Calculated properties

Calculations on the aqueous-phase attack of the H$_{2}$PO$_{4}$⁻ ion that cleaves the Si–N bond of Si(OH)$_{2}$F-NHSiH$_{3}$ (a cluster representing silicon nitride) (explicit solvation by 3 further H2O, 1 mol dm⁻³ etchant, by an associative mechanism) with ωB97M-V/SMD//B3LYP-D4 (remark: this method missed its lab check) yield an electronic energy of the reactant complex relative to the separated reactants of -54.2 kJ/mol, an electronic energy of the first transition state relative to the separated reactants (Si-O forms) of -50.2 kJ/mol, an electronic energy of the first intermediate relative to the separated reactants (adduct) of -62.6 kJ/mol, an electronic energy of the second transition state relative to the separated reactants (H transfer) of -27.1 kJ/mol, an electronic energy of the second intermediate relative to the separated reactants (adduct) of -76.6 kJ/mol and an electronic energy of the third transition state relative to the separated reactants (Si-N breaks) of -57.7 kJ/mol.

Calculations on the aqueous cleavage of the Al-O bond of AlF2(H2O)-OAl(OH)2(H2O) (a cluster model of Al2O3) by F⁻ (3 further explicit waters, etchant at 1 mol/L, a path on which the metal first binds the new group) with ωB97M-V/SMD//B3LYP-D4 (remark: this method missed its lab check; includes the metal's uptake of water; the metal may hold too few waters; forms with a further bridge, which can be much lower, were left out) yield an electronic energy of the reactant complex relative to the separated reactants of -119.2 kJ/mol and an electronic energy of the product complex relative to the separated reactants of -133.0 kJ/mol.

With ωB97M-V/SMD//B3LYP-D4, we obtain for Ge–Si bond cleavage in GeH$_{2}$(SiH$_{3}$)-SiH$_{3}$ (a cluster model of SiGe) by OH⁻ in aqueous solution (no explicit water beyond the model, etchant concentration 1 mol·L⁻¹, direct mechanism, no adduct formed) (remark: this method missed its lab check; with so few waters the separated reactants lie too high, so the etchant seems too reactive) an electronic energy of the reactant complex relative to the separated reactants of -8.0 kJ/mol, an electronic energy of the intermediate relative to the separated reactants (with the bond broken and a new group on the center) of 22.1 kJ/mol, an electronic energy of the second transition state relative to the separated reactants (H transfer) of 59.5 kJ/mol and an electronic energy of the product complex relative to the separated reactants of -9.0 kJ/mol.

With ωB97M-V/SMD//B3LYP-D4, we obtain for cleavage of the Si–C bond in Si(OH)$_{2}$F-CH$_{3}$, a molecular model of low-k organosilicate glass, by the NH$_{2}$O⁻ ion in water (explicit solvation by 3 further H2O, 1 mol dm⁻³ etchant, by an associative mechanism) (remark: this method missed its lab check) an electronic energy of the reactant complex relative to the separated reactants of -92.9 kJ/mol, an electronic energy of the first transition state relative to the separated reactants (Si-O forms) of -45.4 kJ/mol, an electronic energy of the first intermediate relative to the separated reactants (adduct) of -87.6 kJ/mol, an electronic energy of the second transition state relative to the separated reactants (Si-O forms and H transfer) of 3.8 kJ/mol, an electronic energy of the second intermediate relative to the separated reactants (adduct) of -23.8 kJ/mol and an electronic energy of the third transition state relative to the separated reactants (Si-C breaks and H transfer) of 54.4 kJ/mol.

With ωB97M-V/SMD//B3LYP-D4, we obtain for HF attack on a GeH$_{2}$(OH)-SeGeH$_{3}$ cluster representing GeSe with Ge–Se bond rupture in aqueous medium (explicit solvation by 3 further H2O, 1 mol dm⁻³ etchant, by an associative mechanism) (remark: this method missed its lab check) an electronic energy of the reactant complex relative to the separated reactants of -36.3 kJ/mol, an electronic energy of the first transition state relative to the separated reactants (Ge-F forms and 2 H transfers) of 0.6 kJ/mol, an electronic energy of the intermediate relative to the separated reactants (adduct) of -7.3 kJ/mol, an electronic energy of the second transition state relative to the separated reactants (Ge-Se breaks) of 5.6 kJ/mol and an electronic energy of the product complex relative to the separated reactants of -9.9 kJ/mol.

With ωB97M-V/SMD//B3LYP-D4, we obtain for the breaking of the Si-O bond in a cluster model of SiO$_{2}$, Si(OSiH$_{3}$)F$_{2}$-OSiH$_{3}$, on reaction with F⁻ in the aqueous phase (explicit solvation by 4 further H2O, 1 mol dm⁻³ etchant, by an associative mechanism) (remark: this method missed its lab check) an electronic energy of the reactant complex relative to the separated reactants of -53.1 kJ/mol, an electronic energy of the first transition state relative to the separated reactants (Si-F forms) of -55.3 kJ/mol, an electronic energy of the first intermediate relative to the separated reactants (adduct) of -91.6 kJ/mol, an electronic energy of the second transition state relative to the separated reactants (Si-O forms) of -65.1 kJ/mol, an electronic energy of the second intermediate relative to the separated reactants (adduct) of -81.8 kJ/mol and an electronic energy of the third transition state relative to the separated reactants (3 H transfers) of -40.1 kJ/mol.

Calculations on Si-Si bond scission of SiH$_{3}$-SiH$_{3}$ by water in aqueous solution (silicon cluster model) (in water alone, 1 additional explicit solvent water, direct route with no adduct) with ωB97M-V/SMD//B3LYP-D4 (remark: this method missed its lab check) yield an electronic energy of the reactant complex relative to the separated reactants of -10.9 kJ/mol, an electronic energy of the transition state relative to the separated reactants (Si-O forms, Si-Si breaks and H transfer) of 122.9 kJ/mol and an electronic energy of the product complex relative to the separated reactants of -85.4 kJ/mol.

With ωB97M-V/SMD//B3LYP-D4, we obtain for the aqueous cleavage of the Si-N bond of SiCl(OH)2-NHSiH3 (a cluster model of nitride with leftover Cl) by H2PO4⁻ (explicit solvation by 3 further H2O, 1 mol dm⁻³ etchant, by an associative mechanism) (remark: this method missed its lab check) an electronic energy of the reactant complex relative to the separated reactants of -52.0 kJ/mol, an electronic energy of the first transition state relative to the separated reactants (Si-O forms) of -52.2 kJ/mol, an electronic energy of the first intermediate relative to the separated reactants (adduct) of -60.9 kJ/mol, an electronic energy of the second transition state relative to the separated reactants (H transfer) of -36.2 kJ/mol, an electronic energy of the second intermediate relative to the separated reactants (adduct) of -84.8 kJ/mol and an electronic energy of the third transition state relative to the separated reactants (Si-N breaks) of -56.1 kJ/mol.

With ωB97M-V/SMD//B3LYP-D4, we obtain for the aqueous-phase attack of the HF$_{2}$⁻ ion that cleaves the Si–N bond of Si(NH$_{2}$)$_{2}$(OH)-NHSiH$_{3}$ (a cluster representing silicon nitride) (explicit solvation by 2 further H2O, 1 mol dm⁻³ etchant, by an associative mechanism) (remark: this method missed its lab check) an electronic energy of the reactant complex relative to the separated reactants of -53.3 kJ/mol, an electronic energy of the first transition state relative to the separated reactants (Si-F forms) of -29.1 kJ/mol, an electronic energy of the first intermediate relative to the separated reactants (adduct) of -103.1 kJ/mol, an electronic energy of the second transition state relative to the separated reactants (Si-F forms) of -32.0 kJ/mol, an electronic energy of the second intermediate relative to the separated reactants (adduct) of -70.4 kJ/mol and an electronic energy of the third transition state relative to the separated reactants (H transfer) of -43.8 kJ/mol.

With ωB97M-V/SMD//B3LYP-D4, we obtain for aqueous acid attack by H$_{3}$O⁺ on cluster-modeled SiO$_{2}$ (Si(OH)F$_{2}$-OSiH$_{3}$) with hydrolytic Si-O bond rupture (explicit solvation by 6 further H2O, 1 mol dm⁻³ etchant, by an associative mechanism) (remark: this method missed its lab check; probably too high, as the hydronium must stay beside the bond) an electronic energy of the reactant complex relative to the separated reactants of -39.2 kJ/mol, an electronic energy of the first transition state relative to the separated reactants (Si-O forms) of -23.7 kJ/mol, an electronic energy of the first intermediate relative to the separated reactants (adduct) of -41.8 kJ/mol, an electronic energy of the second transition state relative to the separated reactants (H transfer) of -26.1 kJ/mol, an electronic energy of the second intermediate relative to the separated reactants (adduct) of -39.3 kJ/mol and an electronic energy of the third transition state relative to the separated reactants (H transfer) of -13.2 kJ/mol.

With ωB97M-V/SMD//B3LYP-D4, we obtain for the aqueous cleavage of the Si-O bond of Si(OH)3-OSi(OSiH3)3 (a cluster model of SiO2) by water (helped by H3PO4) (3 further explicit waters, etchant at 1 mol/L, associative path) (remark: this method missed its lab check) an electronic energy of the reactant complex relative to the separated reactants of -56.3 kJ/mol, an electronic energy of the first transition state relative to the separated reactants (Si-O forms) of -9.6 kJ/mol, an electronic energy of the intermediate relative to the separated reactants (adduct) of -29.7 kJ/mol, an electronic energy of the second transition state relative to the separated reactants (Si-O breaks and 2 H transfers) of 5.6 kJ/mol and an electronic energy of the product complex relative to the separated reactants of -41.8 kJ/mol.

With ωB97M-V/SMD//B3LYP-D4, we obtain for the breaking of the Ge-O bond in a cluster model of GeO$_{2}$, Ge(OH)$_{3}$-OGe(OH)$_{3}$, on reaction with F⁻ in the aqueous phase (no further explicit waters, etchant at 1 mol/L, associative path) (remark: this method missed its lab check; with so few waters the separated reactants lie too high, so the etchant seems too reactive) an electronic energy of the reactant complex relative to the separated reactants of -90.6 kJ/mol, an electronic energy of the first transition state relative to the separated reactants (Ge-F forms) of -89.6 kJ/mol, an electronic energy of the intermediate relative to the separated reactants (adduct) of -118.6 kJ/mol and an electronic energy of the product complex relative to the separated reactants of -62.4 kJ/mol.

With ωB97M-V/SMD//B3LYP-D4, we obtain for the wet-chemical oxidation of SiGe by aqueous peracetic acid as modeled at the Ge-H bond of the Ge(GeH$_{3}$)(SiH$_{3}$)$_{2}$-H cluster (3 additional explicit water molecules, 1 M etchant, single-step oxidation) (remark: this method missed its lab check) an electronic energy of the reactant complex relative to the separated reactants of -34.9 kJ/mol and an electronic energy of the product complex relative to the separated reactants of -391.3 kJ/mol.

With ωB97M-V/SMD//B3LYP-D4, we obtain for the aqueous oxidation of the Ge-Si bond of GeH3-SiH3 (a cluster model of SiGe) by H2SO5 (3 further explicit waters, etchant at 1 mol/L, its parts already together, one-step oxidation) (remark: this method missed its lab check) an electronic energy of the reactant complex relative to the separated reactants of -19.2 kJ/mol, an electronic energy of the transition state relative to the separated reactants (Ge-O forms, Si-O forms, Ge-Si breaks, O-O breaks and 2 H transfers) of 90.1 kJ/mol and an electronic energy of the product complex relative to the separated reactants of -475.8 kJ/mol.

Calculations on aqueous acid attack by H$_{3}$O⁺ on cluster-modeled GeO$_{2}$ (Ge(OH)$_{3}$-OGe(OH)$_{3}$) with hydrolytic Ge-O bond rupture (no further explicit waters, etchant at 1 mol/L, associative path) with ωB97M-V/SMD//B3LYP-D4 (remark: this method missed its lab check; with so few waters the separated reactants lie too high, so the etchant seems too reactive) yield an electronic energy of the reactant complex relative to the separated reactants of -61.8 kJ/mol, an electronic energy of the first transition state relative to the separated reactants (Ge-O forms and H transfer) of -8.3 kJ/mol, an electronic energy of the intermediate relative to the separated reactants (adduct) of -44.4 kJ/mol, an electronic energy of the second transition state relative to the separated reactants (Ge-O breaks) of -16.1 kJ/mol and an electronic energy of the product complex relative to the separated reactants of -39.2 kJ/mol.

Calculations on Si-H bond cleavage in SiH$_{2}$(GeH$_{3}$)-H, a SiGe cluster model, by aqueous acid hydrolysis with H$_{3}$O⁺ (3 additional explicit water molecules, 1 M etchant, direct pathway without adduct formation) with ωB97M-V/SMD//B3LYP-D4 (remark: this method missed its lab check; probably too high, as the hydronium must stay beside the bond) yield an electronic energy of the reactant complex relative to the separated reactants of -19.8 kJ/mol, an electronic energy of the transition state relative to the separated reactants (Si-O forms, Si-H breaks and 3 H transfers) of 78.1 kJ/mol and an electronic energy of the product complex relative to the separated reactants of -47.5 kJ/mol.